We ran r2SCAN on Hf2Cr4Al3C3 (C2/c) and found that its Cr–C nearest-neighbor distance is 1.98 angstrom, its Hf–C nearest-neighbor distance is 2.27 angstrom and its NN Al–Al separation is 2.60 angstrom.
When Fr2KRhF6 (Fm-3m) is calculated with r2SCAN, the Rh–F nearest-neighbor distance is 1.99 angstrom, the K–F nearest-neighbor distance is 2.58 angstrom and the Fr–F nearest-neighbor distance is 3.25 angstrom.
We ran r2SCAN+rVV10 on ScPaI6 (C2/m) and found that its Sc–I nearest-neighbor distance is 2.92 angstrom and its Pa–I nearest-neighbor distance is 3.06 angstrom.
We ran r2SCAN on Sc2MgZr5 (Amm2) and found that its NN Zr–Zr separation is 3.15 angstrom, its Sc–Mg nearest-neighbor distance is 3.17 angstrom and its Sc–Zr nearest-neighbor distance is 3.18 angstrom.
We ran r2SCAN+U+rVV10 on Na3MoCl6 (P-31c) and found that its Mo–Cl nearest-neighbor distance is 2.48 angstrom and its Na–Cl nearest-neighbor distance is 2.72 angstrom.
We ran r2SCAN on Sc4ZrRh5 (P4/mmm) and found that its Sc–Rh nearest-neighbor distance is 2.77 angstrom and its Zr–Rh nearest-neighbor distance is 2.80 angstrom.
We ran r2SCAN on TaFe4Al3 (P4/mmm) and found that its Fe–Al nearest-neighbor distance is 2.49 angstrom and its Ta–Fe nearest-neighbor distance is 2.61 angstrom.
When BaNpO2(PO4)·H2O (P21/c) is calculated with r2SCAN+U, the H–O nearest-neighbor distance is 0.97 angstrom, the P–O nearest-neighbor distance is 1.52 angstrom, the Np–O nearest-neighbor distance is 1.86 angstrom and the Ba–O nearest-neighbor distance is 2.74 angstrom.